- insertion channel of the gas-phase SiH2 + ZrF4 reaction leading to Zr(SiH2F)F3: ωB97X-D3(BJ) Zr-F distance (broken bond, in the product) 3.59 Å, Zr-F Mayer bond order (broken bond, in the product) 0.03, Zr-Si distance (new bond in the product) 2.74 Å, Zr-Si Mayer bond order (new bond in the product) 0.92, Si-F distance (new bond in the product) 1.62 Å, Si-F Mayer bond order (new bond in the product) 1.04
- gaseous ZrF2(OH)2⁺, doublet, cation of: difluorodihydroxozirconium: ωB97X-D3(BJ) Zr-F distance (center to ligand) 1.868 Å, shortest Zr-O distance (center to ligand) 1.866 Å, longest Zr-O distance (center to ligand) 2.268 Å, F-Zr-F angle 114 degrees, smallest F-Zr-O angle 107 degrees, largest F-Zr-O angle 115 degrees
- gaseous ZrF(OH)⁻, doublet, anion of: fluoro(hydroxo)zirconium: ωB97X-D3(BJ) Zr-F distance 1.986 Å, Zr-O distance 1.977 Å, F-Zr-O angle 162 degrees
- homogeneous gas reaction in which ZrF4 and BH3 swap ligands to yield ZrHF3 and BH2F: ωB97X-D3(BJ) Zr-F distance (reacting bond in the first reactant) 1.90 Å, Zr-F Mayer bond order (reacting bond in the first reactant) 0.92, Hirshfeld charge on the Zr in the first reactant 1.06 e, B-H distance (reacting bond in the second reactant) 1.20 Å, B-H Mayer bond order (reacting bond in the second reactant) 0.98, Hirshfeld charge on the B in the second reactant 0.18 e